With LDA, we obtain for 1T-vanadium ditelluride (P-3m1) a density of states within about 0.2 eV of the Fermi level of 0.837 states/eV per atom, a mean Fermi velocity of 2.843 10⁵ m/s, a spin polarisation near the Fermi level of -1.57 %, a largest spin moment on one atom of 0.468 μB and an orbital moment of the most magnetic element of 0.000 μB.

With AM05, we obtain for LaYO3 (R-3) a volume of 15.9 Å³ per atom.

Calculations on LaInSe3 (R3m) with SG4 yield a hole mass (harmonic mean over directions) of 0.746 m_e.

With LDA, we obtain for Mg2MnCl6 (C2/m) (alternating spin-up and spin-down (110) planes) a magnetic moment of 0.00 μB per atom.